Computed values

PET-MAD-S 1.6 (machine-learned potential) run on MgLiAgTiSe4 (space group I-4) finished: arithmetic mean of the Voigt and Reuss shear moduli = 10.60 GPa, isotropic Young's modulus in the Voigt–Reuss–Hill (VRH) scheme = 29.19 GPa, C11 = 50.56 GPa, C12 = 34.62 GPa, C13 = 35.00 GPa, C33 = 45.99 GPa
AM05 run on Na2Be2AsP (space group Imma) finished: calculated band gap = 1.37 eV
optB86b-vdW run on MgTiGa6 (space group P4/mmm) finished: mean atomic volume = 16.5 A^3/atom
MACE-MPA-0+D3(BJ) (machine-learned potential) run on SrCaI3Br (space group C2/m) finished: arithmetic mean of the Voigt and Reuss shear moduli = 5.75 GPa, isotropic Young's modulus in the Voigt–Reuss–Hill (VRH) scheme = 15.10 GPa, max. Γ phonon freq. (computed cell) = 190.9 cm-1, ΔH_mix relative to SrCaI4 (P2/m) and SrCaBr4 (P2/m) = 0.891 meV atom⁻¹, polycrystalline Poisson's ratio ν (Hill average) = 0.314